Calculated properties

compound & symmetry & case & functional & remark & result & observed \\
\hline
Nb3TiMo4 & P4/mmm & - & PET-OMat-S (machine-learned potential) & without LO-TO splitting & highest Γ-point phonon frequency 265 cm^-1 & - \\
orthorhombic TaBiV2O10 & Amm2, orthorhombic & on the lattice of TaNbV2O10 & PBEsol & without LO-TO splitting & highest Γ-point phonon frequency 976 cm^-1 & - \\
tetragonal PrTeF & P4/nmm, tetragonal & - & HSE06 & - & harmonic mean of the directional hole effective masses 0.370 m_0; largest on-site spin moment 1.966 Bohr magnetons & - \\
MgCdZnTe3 & P63mc & - & r2SCAN+rVV10 & - & heat of formation -0.67 eV atom⁻¹ & - \\
monoclinic magnesium sesquicarbide & C2/m, monoclinic & +3.6% uniaxial strain along [001] & LDA & - & calculated direct gap Eg,dir 1.962 eV & - \\
rhombohedral In3Al2NP4 & R3m, rhombohedral & - & PBEsol & - & heat of formation -0.28 eV atom⁻¹ & - \\
1T-platinum diselenide & - & - & r2SCAN+rVV10 & - & calculated density 9.253 g/cm³; mean nearest-neighbour distance 2.515 Å; lattice parameter along the a axis 3.731 Å; c 5.255 Å; mean distance d_avg of the 6 nearest atoms from the Pt site 2.515 Å & density 9.53 g/cm³, a = 3.732, c = 5.072 Å (CdI2 type) \\
tetragonal MgVPd2 & P4/mmm, tetragonal & - & mBEEF & - & DOS near EF (about ±0.2 eV) 0.700 states/eV per atom & - \\